Within r²SCAN+rVV10, Ruddlesden-Popper Sr$_4$Ti$_3$O$_{10}$ with 1 Sr replaced by Pb per 2 formula units (unstressed P1 phase) (remark: not checked against measurements) is found to have an average distance from Sr to its bonded neighbors of 2.713 Å, a length of the shortest bond to any strontium atom of 2.491 Å, a CN_eff(Sr) of 10.5, a maximum Sr displacement from the ideal position of 0.05 Å, an average distance from Pb to its bonded neighbors of 2.606 Å and a length of the shortest bond to any lead atom of 2.443 Å. Within r²SCAN+rVV10, Pca2₁ ZrO$_2$ with 6.25% Sr on cation sites, compensated by vacancies on 3.12% of O sites ((001) growth plane, -2% biaxial strain, disorder represented by a single quasi-random Zr$_{30}$Sr$_2$O$_{62}$ supercell) is found to have a mean bond length at Sr sites of 2.441 Å.